Computed values

| Crystal | Symmetry | System | Theory | Result |
|---|---|---|---|---|
| SrCaNi4F12 | C2/m | +1% biaxial strain in the (001) plane | hybrid DFT (HSE06) | computed band gap 6.3 eV |
| AgC4N3 | Ima2 | biaxially strained by +1.6% in the (010) plane, cell otherwise fixed | rev-vdW-DF2 | hole mass (harmonic mean over directions) 5.289 m_e; energy relative to the unstrained cell 2.306 meV/atom; mean in-plane stress, positive in tension 1.730 GPa |